clean Co(0001) surface, surface Co atom (bonded to 9 Co, and to N of the adsorbate; 0.1 Å above the adsorbate-free surface's top heavy atom) beside the adsorbed product of the step NH3 → NH2* + H* (NH3 dissociates at a bond to H), coverage 1.19 × 10¹⁴ cm⁻² by RPBE ΔSCF on r2SCAN+rVV10 geometries (remark: its calibration, in a metal, may not carry over; the product may have lower forms; about the mean of a spin-split line) => Co 2p3/2 core-level binding energy relative to EF (calibrated against one experimental peak) 778.28 eV